According to r2SCAN, elpasolite K2NaScF6 (Fm-3m) has a density ρ of 2.88 g/cm³, a ΔE vs. competing phases of -27 meV/atom and an atomization energy per atom of 4.79 eV/atom.

At the PBEsol level, Th3Cd2C (P4132) shows a current spin polarisation (positive for majority spin) of 0.0 %.